Computed values

Crystal; Symmetry; System; Functional; Remark; Result
GaAl2N3; C222; (100) in-plane biaxial strain of +3%; DFT-PBEsol; -; "hole effective mass (harmonic mean over directions) 0.549 m0; strain energy per atom 14.63 meV atom⁻¹; avg. in-plane stress (+ = tension) 7.055 GPa"
KSrIn3P4; P-43m; -; DFT-PBE; doubtful; hole effective mass (harmonic mean over directions) 4.247 m0
GeZnSn2O6; R3; -; vdW-DF-C09; -; hole effective mass (harmonic mean over directions) 1.742 m0
InGaAlP3; P3m1; -; BLYP; -; hole effective mass (harmonic mean over directions) 0.195 m0
LaHfNO2; I212121; -; DFT-PBEsol; -; hole effective mass (harmonic mean over directions) 1.111 m0
SrAl2HfO6; Imm2; -; DFT-PBE; doubtful; hole effective mass (harmonic mean over directions) 1.248 m0
GeSiO4; P321; at 9 GPa; DFT-r2SCAN; -; hole effective mass (harmonic mean over directions) 1.653 m0
Al8AsPSb6; Amm2; strained +5.4% in shear between [001] and [100]; mBJ; doubtful; hole effective mass (harmonic mean over directions) 0.388 m0
In2Ga3P2As3; Imm2; at 2 GPa; DFT (LDA); -; hole effective mass (harmonic mean over directions) 0.081 m0
PbHgTe2; R3m; -; PBE+D3(BJ); doubtful: the gap is so narrow that the bands may be inverted; hole effective mass (harmonic mean over directions) 0.336 m0
Ga3AlAs4; Cm; +1.5% uniaxial strain along [001]; DFT-PBE; -; hole effective mass (harmonic mean over directions) 0.118 m0
Ba4HfZrTi2O12; Amm2; +2% biaxial strain in the (100) plane, other dimensions held; DFT-r2SCAN; doubtful; hole effective mass (harmonic mean over directions) 1.421 m0